Computed values

Formula & System & Functional & Remark & Coating thickness t (highest atom of the surface before coating to highest atom of the monolayer, H ignored) [Å] \\
\hline
H-terminated diamond(111), with one H on each top C atom & ordered monolayer of the alkene C8H8 (C-H* + R-CH=CH2 → C-CH2CH2R*, R = phenyl), molecules packed at 5.21 per nm², 2 to a cell & rev-vdW-DF2 & this kind of calculation missed its lab check & 6.9 \\
bare Al(111) & ordered monolayer of the thiol C10H5F17S (R-SH → RS* + ½ H2, R = 1H,1H,2H,2H-perfluorodecyl), 2.42 molecules per nm², 1 per cell & rev-vdW-DF2 & this kind of calculation missed its lab check & 10.9 \\
clean Pt(111) single-crystal surface & ordered monolayer of the carboxylic acid C13H10O2 (R-COOH → RCOO* + ½ H2, R = biphenyl-4-yl), molecules packed at 3.75 per nm², 1 to a cell & rev-vdW-DF2 & this kind of calculation missed its lab check & 10.2 \\
unfunctionalized AlN(10-10) & ordered monolayer of the carboxylic acid C12H24O3 (R-COOH → RCOO* + H*, R = 11-hydroxyundecyl, H* on a surface anion), molecules packed at 4.32 per nm², 2 to a cell & rev-vdW-DF2 & this kind of calculation missed its lab check & 13.9 \\